An In atom (bonded to 5 O at 2.06 to 2.32 Å) in amorphous InGaZnO4 of low density (5.53 g/cm³) (defect-free, quenched sample 1) was studied in r2SCAN with semicore states (remark: such values missed their lab check, which had only other elements; a learned potential made the glass), where its C_Q(¹¹⁵In) equals -333 MHz.